Calculated properties

r2SCAN with spin–orbit coupling + Boltzmann transport with a constant mean free path gives fluorite-type PtGa2 (space group Fm-3m) (r2SCAN structure) (remark: the same calculation in r2SCAN missed its lab check) a single-band carrier concentration at 295 K from the absolute value of the mean RH of 11.1 ×10²² cm⁻³ and a μH/λ at 295 K (mean free path λ in nm) of 0.666 cm2/V·s. HSE06 + Boltzmann transport with a constant mean free path gives antiperovskite Y3TlC (space group Pm-3m) (r2SCAN structure) (remark: the same calculation in r2SCAN missed its lab check; its Fermi surface is small, so slight doping could change this greatly) a single-band carrier concentration at 295 K from the absolute value of the mean RH of 0.0231 ×10²² cm⁻³ and a μH/λ at 295 K (mean free path λ in nm) of 7.99 cm2/V·s. LAK + Boltzmann transport with a constant mean free path predicts that rock salt tin antimonide (r2SCAN lattice parameters and atomic positions) (remark: the same calculation in r2SCAN missed its lab check; without dispersion, so weakly bound layers or chains may lie too far apart) has a single-band carrier concentration at 295 K from the absolute value of the mean RH of 3.74 ×10²² cm⁻³ and a μH/λ at 295 K (mean free path λ in nm) of 1.63 cm2/V·s. HSE06 + Boltzmann transport with a constant mean free path predicts that LaIrP (space group I41md) (r2SCAN lattice parameters and atomic positions) (remark: the same calculation in r2SCAN missed its lab check) has a single-band carrier concentration at 295 K from the absolute value of the mean RH of 2.77 ×10²² cm⁻³ and a μH/λ at 295 K (mean free path λ in nm) of 1.15 cm2/V·s. LAK + Boltzmann transport with a constant mean free path gives B2 ZrRu (r2SCAN lattice parameters and atomic positions) (remark: the same calculation in r2SCAN missed its lab check) a single-band carrier concentration at 295 K from the absolute value of the mean RH of 2.31 ×10²² cm⁻³ and a μH/λ at 295 K (mean free path λ in nm) of 1.51 cm2/V·s. PBEsol + Boltzmann transport with a constant mean free path predicts that YZnGa (space group P63/mmc) (r2SCAN structure) (remark: the same calculation in r2SCAN missed its lab check) has a single-band carrier concentration at 295 K from the absolute value of the mean RH of 6.33 ×10²² cm⁻³ and a μH/λ at 295 K (mean free path λ in nm) of 0.512 cm2/V·s. r2SCAN + Boltzmann transport with a constant mean free path gives Y4RuCd (space group F-43m) (r2SCAN lattice parameters and atomic positions) (remark: this method missed its lab check; the bands' parts of the mean Hall coefficient nearly cancel, so unequal scattering could change even its sign) a single-band carrier concentration at 295 K from the absolute value of the mean RH of 4.28 ×10²² cm⁻³ and a μH/λ at 295 K (mean free path λ in nm) of 0.229 cm2/V·s. HSE06 + Boltzmann transport with a constant mean free path gives ScHCl (space group R-3m) (r2SCAN structure) (remark: the same calculation in r2SCAN missed its lab check; without dispersion, so weakly bound layers or chains may lie too far apart; so anisotropic that a polycrystal's value can lie far from the mean; numerically unsure, as it hardly conducts in one direction) a single-band carrier concentration at 295 K from the absolute value of the mean RH of 0.0667 ×10²² cm⁻³. r2SCAN + Boltzmann transport with a constant mean free path predicts that Rb2Hg7 (space group P-3m1) (r2SCAN lattice parameters and atomic positions) (remark: this method missed its lab check; the bands' parts of the mean Hall coefficient nearly cancel, so unequal scattering could change even its sign) has a single-band carrier concentration at 295 K from the absolute value of the mean RH of 2.87 ×10²² cm⁻³ and a μH/λ at 295 K (mean free path λ in nm) of 0.764 cm2/V·s. r2SCAN with spin–orbit coupling + Boltzmann transport with a constant mean free path gives Lu5NiPb3 (space group P63/mcm) (r2SCAN structure) (remark: the same calculation in r2SCAN missed its lab check) a single-band carrier concentration at 295 K from the absolute value of the mean RH of 0.913 ×10²² cm⁻³ and a μH/λ at 295 K (mean free path λ in nm) of 2.56 cm2/V·s. r2SCAN + Boltzmann transport with a constant mean free path gives CuAuSn (space group I4/mmm) (r2SCAN structure) (remark: this method missed its lab check; the bands' parts of the mean Hall coefficient nearly cancel, so unequal scattering could change even its sign) a single-band carrier concentration at 295 K from the absolute value of the mean RH of 13.1 ×10²² cm⁻³ and a μH/λ at 295 K (mean free path λ in nm) of 0.437 cm2/V·s. r2SCAN with spin–orbit coupling + Boltzmann transport with a constant mean free path predicts that PdBi (space group P63/mmc) (r2SCAN lattice parameters and atomic positions) (remark: the same calculation in r2SCAN missed its lab check) has a single-band carrier concentration at 295 K from the absolute value of the mean RH of 2.86 ×10²² cm⁻³ and a μH/λ at 295 K (mean free path λ in nm) of 1.76 cm2/V·s. r2SCAN with spin–orbit coupling + Boltzmann transport with a constant mean free path gives La5Pb3P (space group P63/mcm) (r2SCAN lattice parameters and atomic positions) (remark: the same calculation in r2SCAN missed its lab check; its Fermi surface is small, so slight doping could change this greatly; the mean Hall coefficient's sign depends on the scattering that is assumed) a single-band carrier concentration at 295 K from the absolute value of the mean RH of 0.0314 ×10²² cm⁻³ and a μH/λ at 295 K (mean free path λ in nm) of 5.10 cm2/V·s. r2SCAN with spin–orbit coupling + Boltzmann transport with a constant mean free path predicts that CsCl-type HfRh (r2SCAN lattice parameters and atomic positions) (remark: the same calculation in r2SCAN missed its lab check; the lattice has imaginary phonons at 295 K in one or more functionals) has a single-band carrier concentration at 295 K from the absolute value of the mean RH of 8.31 ×10²² cm⁻³ and a μH/λ at 295 K (mean free path λ in nm) of 1.18 cm2/V·s. r2SCAN + Boltzmann transport with a constant mean free path predicts that Ca3Pd2 (space group R-3) (r2SCAN lattice parameters and atomic positions) (remark: this method missed its lab check; the bands' parts of the mean Hall coefficient nearly cancel, so unequal scattering could change even its sign) has a single-band carrier concentration at 295 K from the absolute value of the mean RH of 15.6 ×10²² cm⁻³ and a μH/λ at 295 K (mean free path λ in nm) of 0.128 cm2/V·s. LAK + Boltzmann transport with a constant mean free path gives LaNi4B (space group P6/mmm) (r2SCAN lattice parameters and atomic positions) (remark: the same calculation in r2SCAN missed its lab check; so anisotropic that a polycrystal's value can lie far from the mean) a single-band carrier concentration at 295 K from the absolute value of the mean RH of 2.03 ×10²² cm⁻³ and a μH/λ at 295 K (mean free path λ in nm) of 1.82 cm2/V·s.